First-principles data

Calculations on ReRuSiP (space group Pmc2_1) with DFT-r2SCAN yield a shear modulus of 125 GPa and a Young's modulus of 319 GPa.